We ran rev-vdW-DF2 on the CCCCHO/Mo(110) adsorption system and found that its smallest bond length between C of the adsorbate and Mo of the surface is 2.02 Å, its smallest bond length between O of the adsorbate and Mo of the surface is 2.11 Å, its longest C-C bond length in the adsorbate is 1.41 Å, its C-H bond length of the adsorbed species is 1.09 Å and its C-O bond length of the adsorbed species is 1.38 Å.